DFT results

Compound, Theory, Remark, Result
tetragonal BST50(110) [perovskite (100)]/trigonal BaMg2Sb2(0001) junction, r²SCAN+rVV10, -, work of separation 1.31 J/m²; shortest distance across 2.04 Å; interface dipole -0.26 eV
monoclinic hafnium trisulfide (001)/cubic magnesium phosphide (110) junction, r²SCAN+rVV10, -, work of separation 0.62 J/m²; shortest distance across 2.17 Å; interface dipole 0.79 eV
tetragonal diiron boride (001)/4H silicon carbide (11-20) junction, r²SCAN+rVV10, this method failed a lab check: work of separation, work of separation 3.84 J/m²
hexagonal terbium(10-10)/hexagonal molybdenum mononitride (10-10) junction, r²SCAN+rVV10, -, work of separation 3.56 J/m²; shortest distance across 2.12 Å; contact potential -1.08 eV
tantalum(110)/B-terminated ditantalum boride (001) interface, r²SCAN+rVV10, -, work of separation 5.44 J/m²; work of adhesion (at most twice the metal's surface energy) 5.44 J/m²; contact angle 26 degrees; spacing 1.53 Å
"tetragonal silver indium sulfide (101)/tetragonal magnesium silicon arsenide (101) junction, fit 2", r²SCAN+rVV10, -, work of separation 1.14 J/m²; shortest distance across 2.11 Å; interface dipole 1.09 eV
Al3Sc(111) on CaF2(111) (fluorite structure), r²SCAN+rVV10, this method failed a lab check: a work of adhesion's change between two substrates, work of separation 0.45 J/m²; work of adhesion (at most twice the metal's surface energy) 0.45 J/m²; contact angle 135 degrees
orthorhombic vanadium monoboride (001)/hexagonal tungsten diselenide (0001) junction, r²SCAN+rVV10, this method failed a lab check: work of separation, work of separation 0.98 J/m²
tetragonal lead titanate (100)/monoclinic Ag2ZnSiS4(010) junction, r²SCAN+rVV10, -, work of separation 0.68 J/m²; shortest distance across 1.93 Å; interface dipole -1.16 eV
cubic cuprous oxide (110)/cubic zinc thioaluminate (110) junction, r²SCAN+rVV10, -, work of separation 1.13 J/m²; shortest distance across 1.81 Å; interface dipole -0.89 eV
cubic YPt3(110)/cubic Mo3Ga(110) junction, r²SCAN+rVV10, -, work of separation 5.47 J/m²; shortest distance across 2.57 Å; contact potential 0.93 eV
"tetragonal AlInAs2(112) [zincblende (110)]/tetragonal silver indium selenide (110) junction, fit 2", r²SCAN+rVV10, -, work of separation 1.25 J/m²; shortest distance across 2.41 Å; interface dipole -0.16 eV
cubic FeNi3(111)/hexagonal Ta5N6(0001) junction, r²SCAN+rVV10, -, work of separation 3.36 J/m²; shortest distance across 2.61 Å; contact potential 1.00 eV
indium(101)/strontium molybdate (001) interface, r²SCAN+rVV10, this method failed a lab check: a work of adhesion's change between two substrates, work of separation 0.38 J/m²; work of adhesion (at most twice the metal's surface energy) 0.38 J/m²; contact angle 105 degrees
cubic scandium antimonide (100)/hexagonal molybdenum ditelluride (0001) junction, r²SCAN+rVV10, this method failed a lab check: work of separation, work of separation 0.33 J/m²
ruthenium aluminide (110)/Sr-terminated strontium zirconate (101) interface, r²SCAN+rVV10, this method failed a lab check: a work of adhesion's change between two substrates, work of separation 1.13 J/m²; work of adhesion (at most twice the metal's surface energy) 1.13 J/m²; contact angle 126 degrees
R-3c LaCuO3(10-14) on Pm-3m MgPd(110), r²SCAN+rVV10, -, work of separation 3.42 J/m²; shortest distance across 1.91 Å; contact potential 1.80 eV
cubic gold(100)/tetragonal platinum manganese (001) junction, r²SCAN+rVV10, -, work of separation 3.86 J/m²; shortest distance across 2.76 Å; contact potential 0.66 eV
Fm-3m BaTe(100) on P-1 HfZrO4(001) [baddeleyite (001)], r²SCAN+rVV10, -, work of separation 0.96 J/m²; shortest distance across 2.61 Å; interface dipole -1.08 eV
R32 Ga7Te10(01-12) on P-4m2 InGaAs2(112) [zincblende (110)], r²SCAN+rVV10, -, work of separation 0.60 J/m²; shortest distance across 2.41 Å; interface dipole 0.10 eV
I-42m Ag2ZnSnS4(001) on Fm-3m K2Pt(110), r²SCAN+rVV10, -, work of separation 0.86 J/m²; shortest distance across 2.59 Å; interface dipole 1.11 eV
orthorhombic tungsten ditelluride (001)/hexagonal thulium(0001) junction, r²SCAN+rVV10, -, work of separation 2.13 J/m²; shortest distance across 2.94 Å; contact potential 1.30 eV
aluminum(111)/cobalt monosilicide (110) interface, r²SCAN+rVV10, this method failed its lab check, work of separation 2.35 J/m²; work of adhesion (at most twice the metal's surface energy) 2.06 J/m²; contact angle 0 degrees
P-3m1 Er2O2Se(01-11) on Pbcm TlF(100), r²SCAN+rVV10, -, work of separation 0.36 J/m²; shortest distance across 2.16 Å; interface dipole 0.66 eV